First-principles data

Crystal; Symmetry; Case; Functional; Remark; Result
YRh2Sn; No. 139; (1 0 0) slab, d_slab = 6.7 Å; DFT-PBEsol; -; surface energy per unit area 1.37 J/m²
Fe2CuAl3; -; (110) thin film, thickness: approx. 8 Å; HSE12s; -; "electronic DOS in a window of about ±0.2 eV centered on the Fermi energy 0.201 states/eV per atom; DOS spin polarization near EF -13.30 %; largest single-site spin moment (m_max) 3.024 μ_B"
AgAuIn2Sn2; No. 115; -; LAK; doubtful: it includes the strain energy of another functional's geometry; excess enthalpy over a mechanical mixture of F-43m AgInSn and F-43m AuInSn 3.030 meV per atom
Y2Sc3AlN6; No. 5; neutral vacancy on the Y sublattice (V_Y) (site 1 of 2), calculated in a cell of 48 atoms; DFT (LDA); doubtful; total spin moment ms of the cell 1.01 μ_B
CuSbF6; Fm-3m; neutral Cu interstitial, 32-atom cell, from the pure elements; DFT-r2SCAN; -; formation energy E_f 2.25 eV
SnTi2Se6; No. 162; -; r²SCAN+D3(BJ); -; volume per atom 23.4 A^3/atom
ZrMoSeTe3; No. 156; Sb-on-Te substitution (Sb_Te) (site 3 of 3), site fraction 1/12; r²SCAN+rVV10; -; "cell length a 3.629 Å; unit cell dimension c 14.05 Å; doped-site bond distance d_avg, averaged over the 3 nearest neighbours 3.072 Å; atomic volume change ΔΩ/Ω0 -1.081 %"
CdHg2Te3; Cc; (010) surface, 6.9 Å film; DFT-HSE06; doubtful: it includes the strain energy of another functional's geometry; surface energy per unit area 0.20 J/m²